DFT results

| Formula | Space group | Case | Functional | Result |
|---|---|---|---|---|
| tetragonal Ag2InGaSe4 | No. 82 | 1 + 1 superlattice | r2SCAN meta-GGA | V/N 26.5 A^3/atom |
| tetragonal MnNi3Al2Zn2 | No. 99 | 2 + 2 superlattice | WC | electronic density of states near the Fermi level (within about 0.4 eV) 0.504 states/eV per atom; spin polarization near the Fermi level -15.23 %; maximum local spin moment 2.461 μB |
| CdMgSSe | P3m1 | - | MACE-MPA-0 (machine-learned potential) | formation energy -0.98 eV atom⁻¹ |
| monoclinic MgZnSi2O6 | No. 10 | 2 + 2 superlattice | GGA-PBE | m_e* 0.38 m_0 |
| BaSrTi2O6 | Pmm2 | 1 + 1 superlattice | GGA-PBE | crystallographic density D_x 5.421 g/cc; mean nearest-neighbour distance 2.075 angstrom; lattice parameter a 3.956 angstrom; unit-cell edge length b 7.910 angstrom; cell parameter along the c axis 4.078 angstrom; average bond length from Ba to its 12 closest atoms 2.857 angstrom |
| ScBiSe2Te | - | isolated sheet, two layers, turned 180°, Te over Bi | PBE+D3(BJ) | binding energy per unit area between the two layers 0.392 J/m2 |
| BiSbTe3 | - | isolated sheet, two layers, turned 180°, Te over Te | PBE+D3(BJ) | binding energy per unit area between the two layers 0.231 J/m2 |
| orthorhombic Ti2MoWCN | No. 25 | 2 + 2 superlattice | r2SCAN meta-GGA | electronic density of states near the Fermi level (within about 0.4 eV) 0.670 states/eV per atom |
| hexagonal WMoSe4 | No. 187 | - | GFN1-xTB (tight binding) | V/N 19.4 A^3/atom |
| trigonal In2GaN3 | No. 156 | - | PET-OMAD-S+D3(BJ) (machine-learned potential) | V/N 13.9 A^3/atom |
| InS | - | sheet, two layers, turned 180°, S over a hollow | HSE06 hybrid DFT | calculated band-gap energy 2.16 eV |
| orthorhombic AlInGaP2As | No. 25 | 1 + 1 superlattice | GGA-PBE | compression modulus 67 GPa |
| tetragonal MnFeCo | No. 107 | - | PET-OMat-S (machine-learned potential) | arithmetic mean of the Voigt and Reuss shear moduli 88.83 GPa; isotropic Young's modulus in the Voigt–Reuss–Hill (VRH) scheme 217.4 GPa; elastic stiffness coefficient c11 304.1 GPa; elastic stiffness coefficient c12 5.02 GPa; elastic stiffness coefficient c13 88.90 GPa; elastic stiffness coefficient c33 205.8 GPa |
| ZrNbN2 | P-6m2 | - | GGA-PBE | electronic density of states near the Fermi level (within about 0.4 eV) 0.389 states/eV per atom |
| Hf2CN | C2/m | - | GGA-PBE | formation energy -1.39 eV atom⁻¹ |
| Ta4MoWCo2 | P4/mmm | 1 + 1 superlattice | GGA-PBE | electronic density of states near the Fermi level (within about 0.4 eV) 0.675 states/eV per atom; spin polarization near the Fermi level 27.16 %; maximum local spin moment 1.086 μB |